Calculated properties

At the r2SCAN-D4//ωB97X-D3(BJ) level, the gas-phase dissociation MeC≡CMe → CH3CCCH2 + H (parent molecule: 2-butyne) (remark: not checked against measurements) shows a bond dissociation energy D_0 of 3.51 eV. At the PBE0-D3(BJ)//ωB97X-D3(BJ) level, the gas-phase dissociation SiEtF3 → SiF3 + C2H5 (remark: not checked against measurements) shows a bond dissociation energy D_0 of 4.00 eV.